At the r²SCAN (relaxing) level, Cu Σ11(113) GB + C_i (site 1) + C_i (site 3) shows a segregation energy per defect of -0.653 eV, a boundary energy of -1.62 J/m² and an excess volume of 1.39 Å.
According to PET-MAD (a learned potential), a Σ13(320) grain boundary in Mo with S for its roomy atom and S for its tight atom has a segregation energy per defect of -1.76 eV and an excess volume of 0.927 Å.
According to PET-MAD (a learned potential), Al hopping along Si¹⁺-Si³⁺-O at a rough Si(001)/SiO2 interface (entry 16: Si-Si 2.34 Å, Si-O-Si 138°) has an energy change in the hop of -0.385 eV and a migration barrier of 1.98 eV.
At the DFT (r2SCAN) level, silicon contacted by amorphous Co0.50Si0.50 (sample 2) with As in place of Si at site 2 of plane 4 (4 neighboring Si atoms) shows a volume added by the dopant of 2.50 Å³, an energy left once the dopant is taken out of 0.00022 eV and a volume change left once the dopant is taken out, in size of 0.21 Å³.